Calculated properties

compound, symmetry, system, theory, remark, result
Ca5In, P4/mmm, -, r²SCAN+rVV10, -, N(E) within ~0.4 eV of EF 0.871 states/eV per atom
rhombohedral Cu₂SnCl₆, R-3, "isolated sheet, layer count 1", MGGAC, "doubtful: the run may have ended in a false, metastable or unconverged electronic or spin state", electron affinity 4.54 eV
orthorhombic La₂Ir₂Cu(100) slab, Immm, film 6.4 angstroms in thickness, HSE, -, calculated energy band gap 0.00 eV
tetragonal SrCoGa₅, P4/mmm, -, r²SCAN, -, a-axis lattice constant 4.291 angstrom; unit-cell parameter c 7.008 angstrom
orthorhombic Sr₂Ca₂FePtO₈, Amm2, -, r²SCAN, doubtful: the cell and its end members may not have kept one structure, mixing energy relative to Sr₄FePtO₈ and Ca₄FePtO₈ in the Cmmm structure 10.50 meV/atom
monoclinic ZnCN₂, C2, "substitutional germanium on the carbon site, 1 out of 8", DFT-LDA, doubtful: it includes the strain energy of another functional's geometry, substitution energy E_sub 3.03 eV
trigonal K₂CuIrH₆, P-3m1, -, r²SCAN, -, electron band mass 0.72 m₀
trigonal Li₂SrSe₂(11-20) slab, P-3m1, film 10.7 angstroms in thickness, GGA-PBEsol, -, electron affinity 2.18 eV